Calculated properties

subsurface interstitial F under the Rh(100) surface, the most weakly bound atom of an adsorbed layer of 10.4 F atoms/nm² (6 per cell), with the others left on the surface, most stable site 2.15 to 4.3 Å deep; BEEF-vdW on rescaled rev-vdW-DF2 geometries (remark: the same calculation in rev-vdW-DF2 missed its lab check on pure metals); energy with respect to surface-adsorbed F: 4.39 eV
F occupying an interstitial site under the Ni-terminated (100) surface of delta-Ni2Si, in the b < a < c setting, the most weakly bound of 5 F adatoms per cell (9.6 nm⁻²), in its most stable site up to 2.15 Å beneath the surface, the others remaining adsorbed; r²SCAN+rVV10 on rescaled rev-vdW-DF2 geometries (remark: the same calculation in rev-vdW-DF2 missed its lab check on pure metals; the layer reconstructs the surface, and other reconstructions may be lower; a whole plane shifted sideways, so it may depend on the slab's size; reference state: metastable, as a structure with another adatom moved lies lower); energy with respect to surface-adsorbed F: 2.67 eV